Calculated properties

RbHgGaF6 (space group P312) by r²SCAN (remark: without LO-TO splitting) => top zone-centre optical mode 512 cm⁻¹
YZnGa2 (space group P4/mmm) by SevenNet-0 (machine-learned potential) => V/N 19 Å³/atom
manganese diphosphide (MnP2) (space group P6/mmm) by vdW-DF (remark: not the ground state; doubtful: it includes the strain energy of another functional's geometry) => formation energy per atom 0.5 eV/atom
LaPdZnGa2 (space group I-4m2) by PET-OMat-S (machine-learned potential) => B0 81 GPa
iron monosilicide (FeSi) (space group Pm-3m), 6 GPa by PET-OMAD-S (machine-learned potential) => polycrystalline longitudinal elastic wave velocity vl 8.057 km/s, S-wave velocity of the polycrystalline material 4.450 km/s, Debye temperature from elastic constants 686.0 K [lab value: FeSi (P213) at ambient pressure: Debye temperature 515 K (calorimetric)]
LuIrSi3 (space group I4mm) by rev-vdW-DF2 (remark: without LO-TO splitting) => top zone-centre optical mode 436 cm⁻¹
Ga2AlBP4 (space group Amm2), -4.5% uniaxial strain parallel to [010] by r²SCAN (remark: doubtful) => εs 11
SNF (space group P-421c) by HSE06+D3(BJ) => min. optical phonon freq. at Γ (imag. as negative) 45.13 cm⁻¹
SnSi5 (space group Imm2) by PET-OMAD-S (machine-learned potential) => min. optical phonon freq. at Γ (imag. as negative) 81.82 cm⁻¹
Sr2AlAsO6 (space group Fm-3m), +2% uniaxial strain parallel to [111] by PET-OMat-S (machine-learned potential) => V/N 11 Å³/atom
RhAg2Zn4 (space group I4/mmm) by GGA-PBEsol => electronic density of states near the Fermi level (within about 0.2 eV) 0.303 states/eV per atom, Voigt–Reuss–Hill shear modulus 50.84 GPa, Hill-averaged Young's modulus 133.9 GPa, elastic stiffness c11 205.6 GPa, elastic stiffness c12 55.33 GPa, elastic stiffness c13 103.6 GPa
Ga4SnSb2S (space group I-42m) by r²SCAN => hole effective mass (harmonic mean over directions) 0.078 m0